DFT results

Crystal, Symmetry, System, Theory, Calculated band gap [eV]
rhombohedral Rb4PtAs2, "R-3m, #166", at 6 GPa, rSCAN, 0.00